{"formula": "cubic titanium mononitride (TiN)", "sg": "Fm-3m, cubic", "case": "dissolved Na, chemical potentials bounded by the elemental phases or spontaneous vacancy formation, competing compounds not considered", "xc": "PBEsol on r2SCAN geometries", "remark": "the same calculation in r2SCAN missed its lab check", "equilibrium E_a for Ti-vacancy-assisted diffusion from the ground-state site, Ti-rich [eV]": 6.49, "activation energy for Ti-vacancy-mediated diffusion at equilibrium under N-rich conditions, referenced to the most stable site [eV]": 3.95}